Computed values

When an interstitial O2 molecule in amorphous In-Ga-Zn oxide (In:Ga:Zn = 1:3:6) (at a site beside a void where it rests at charge 0 as a triplet O2 molecule, with O bonded to no metal, and O bonded to no metal, Fermi level at the conduction band minimum, against O2 gas) is calculated with DD-PBE0 (remark: a learned potential made the glass; not checked against measurements, and a related check on crystals missed; without dispersion; one site in one model), the formation energy (charge 0) is 0.55 eV, the formation energy (charge -1) is -0.29 eV and the formation energy (charge -2) is -1.33 eV.

We ran r²SCAN+rVV10 on an N atom (in C8H25HfN4; bonded to 2 C and Hf; one of 2 alike) of reacted Hf(NMe2)4 (turned into C8H25HfN4 (with H from the slab, on O and Ti)) on hydroxylated anatase TiO₂(001) slab with 4.7 terminally bound OH per nm² of surface (coverage = 0.78/nm2) (remark: the real surface's full reconstruction is left out; other products may be lower) and found that its bond length N-C is 1.45 Å, its bond length N-Hf is 2.06 Å and its height above the adsorbate-free surface's top heavy atom is 2.1 Å.

We ran LAK on r²SCAN geometries on an In atom (bonded to 5 O at 2.10 to 2.14 Å) in low-density amorphous InGaZnO₄ (4.75 g/cm³) (melt-quench model no. 2, without defects) (remark: such values missed their lab check, which had only other elements; a learned potential made the glass) and found that its quadrupole coupling C_Q of ¹¹⁵In is 168 MHz.

When one Xe atom in non-crystalline SiC hydrogenated to 42 at.% H (cell formula Si₄₀C₄₄H₆₀) (at the minimum-energy site of one simulation cell, centre 2.2 Å from the closest atom of the guest-free glass, closest contact Xe···H = 2.53 Å) is calculated with PBE0-D3(BJ) on r²SCAN+rVV10 geometries (remark: not checked against measurements; the glass is a bond-switching model), the solution energy (from the free gas, negative if bound) is 0.41 eV.

We ran rev-vdW-DF2 on SiI2OC(CH3)(CHC(CH3)(O)) adsorbed on Sc/Si-terminated ScSi(010) (axes c < a < b) and found that its net Bader charge on the adsorbate is -2.11 e, its work function change on adsorption (one adsorbate per 1.6 nm²) is 0.54 eV and its highest harmonic wavenumber of the adsorbate is 3042 cm-1.

When the CO adlayer on the Ni/Si-terminated NiSi(010) surface (b < a < c) (slab area 1.16 × 10⁻¹⁴ cm² per cell) is calculated with harmonic free energies on RPBE//rev-vdW-DF2 (remark: not checked against measurements; rough, and ignores reactions), the equilibrium coverage (200 °C, under 10 Pa of CO) is 0.0 per nm², the equilibrium coverage (300 °C, under 10 Pa of CO) is 0.0 per nm² and the equilibrium coverage (400 °C, under 10 Pa of CO) is 0.0 per nm².

When V₃Zn₂N (P4₁32) (r2SCAN-relaxed structure) is calculated with r²SCAN, the mean Fermi velocity is 1.91 ×10⁵ m/s.

We ran GGA-PBEsol on SrZrO₃ perovskite (pseudomorphic (001) layer, equibiaxial strain -2%, crystal symmetry P21/m, pseudocubic axis convention a ≤ b) (remark: the same calculation in r2SCAN+rVV10 missed its lab check; r2SCAN+rVV10 missed a lab check of how strain shifts anatase's soft mode) and found that its soft-mode frequency along a is 145 cm-1, its soft-mode frequency along b is 122 cm-1, its soft-mode frequency along c is 96 cm-1, its soft-mode share of the ionic permittivity along a is 0.20, its soft-mode share of the ionic permittivity along b is 0.17 and its soft-mode share of the ionic permittivity along c is 0.11.

We ran r²SCAN + Boltzmann transport (3- and 4-phonon scattering) on 3C-SiC (F-43m) (remark: only informally compared with measurements) and found that its lattice thermal conductivity at 300 K (isotopically pure) is 587 W/(m K).

When the removal of one surface atom as SiH4(g) on initially bare Si(100), with buckled dimers (p(2×2)), after adsorbing 5.1 H per nm² (1.18 nm² cell) is calculated with RPBE//r²SCAN+rVV10 (remark: not checked against measurements; an upper bound), the removal energy (at the easiest site found, with any ligands taken from the surface) is 4.77 eV.

We ran PBEsol ΔSCF on r²SCAN+rVV10 geometries on an N atom (in C6H16HfN2; bonded to 2 C and Hf) of reacted Hf(NEtMe)4 (split into C6H16HfN2 (on O and Si) and 2 × C3H8N (on Si)) on surface of dried amorphous SiO₂, with exposed Si atoms under strain and 1.4 free OH per square nanometre (coverage = 0.69/nm2) (remark: its lab check passed, but had no case like this; one small patch, and a learned potential made the glass; the surface is metastable, as it has a lower form; other products may be lower) and found that its core-level N 1s binding energy (from the vacuum level of the adsorbate-free surface, calibrated to one measured line) is 403.40 eV.

We ran RPBE-D3//r²SCAN+rVV10 on Ta(NMe2)5 adsorbed on bare bixbyite Y2O3(111) (molecular adsorption, coverage 0.52 nm⁻²) (remark: not checked against measurements) and found that its adsorption energy (negative if bound) is -1.85 eV.